Calculations on Cd$_{3}$Hg$_{2}$STe$_{4}$ [P1] with SevenNet-l3i5+D3(BJ) (machine-learned potential) yield a lowest q = 0 optical phonon frequency ν$_{opt}$ (minus sign if imaginary) of 16.44 cm-1.
With HSE06, we obtain for IrBr3 [C2/m] an electron band mass of 0.98 m_e.
Calculations on a sheet of Zr3TiTe8 [R-3m] (2 layers) with r2SCAN+D3(BJ) yield an average nearest-neighbour interatomic distance of 2.844 Å, a height difference Δz between the highest and lowest atoms of 10.55 Å and a mean layer spacing of 6.952 Å.
Calculations on the (100) face of zinc oxide (ZnO) [Pbca] (8.2 Å thick film) with HSE06 yield an electron affinity of 3.5 eV. In the lab, ZnO (wurtzite, P63mc) shows an electron affinity of 4.35 eV.
Calculations on Mn2NiPd9Ga2 [Cm] (far pair) with r2SCAN (remark: doubtful) yield a defect–defect interaction energy (negative if attractive) of 0.089 eV.
Calculations on Zn substituting for Pt in NbPtSi [Pnma] (1 in 8) with HSE06 (remark: doubtful: it includes the strain energy of another functional's geometry) yield a substitution energy of 1.6 eV.
With PET-MAD-S 1.6 (machine-learned potential), we obtain for Sc$_{4}$SbP$_{2}$S [Cmmm] a Voigt–Reuss–Hill shear modulus of 61.25 GPa, an E$_{VRH}$ of 148.2 GPa, a maximum zone-centre vibrational frequency of the computational cell of 296.5 cm-1, an E$_{mix}$ (ref. Sc$_{4}$Sb$_{3}$S and Sc$_{4}$P$_{3}$S, both Cmmm) of 63.32 meV/atom, an isotropic Poisson ratio (VRH) of 0.210 and a longitudinal wave velocity of the polycrystalline aggregate of 6.393 km s⁻¹.
With r2SCAN, we obtain for RbKZnGe [Amm2] a computed bandgap of 0.6 eV.
With LDA, we obtain for the (10$\bar{1}$0) face of MgPd$_{3}$Cu$_{2}$ [P$\bar{3}$m1] (14.7 Å thick film) an electron work function of 4.8 eV.
With MGGAC, we obtain for Ta$_{10}$Ga$_{6}$C [P$\bar{3}$1m] a DOS within ~0.4 eV of E$_{F}$ of 0.422 states/eV per atom.
Calculations on Sr substituting for Na in NaLi$_{2}$CrO$_{4}$ [I$\bar{4}$2m] (sublattice concentration 1/4) with r2SCAN+rVV10 yield a computed maximum gap around the Fermi energy of 2.089 eV and a computed energy gap between occupied and unoccupied states of 0.000 eV.
With BEEF-vdW, we obtain for the (100) face of ZrTa$_{2}$N [P4/nmm] (9.9 Å thick film) a DOS within ~0.2 eV of E$_{F}$ of 0.711 states/eV per atom.